DFT results

According to DFT-LDA, O2 Pb1 Sr1 (P4mm) (remark: doubtful: the cell and its end members may not have kept one structure) has an E_mix (ref. PbO and SrO, both P4/nmm) of -2.959 meV/atom.